At the DFT (r2SCAN) level, the (100) surface of Nb2C (Pnma) (ending in Nb over C) shows a tensile surface stress averaged over directions of 2.4 N/m.